Simulation summary

Task: estimate the r²SCAN result for YPtCd2 (Cmcm) (substrate: Fe(001)).
Answer: in-plane strain for the best simple epitaxial match to the iron (001) substrate 5.2 %, area of the smallest cell lattice-matched to iron (001) to within 2% 140 Å² and strain energy on Fe(001) 22.5 meV per atom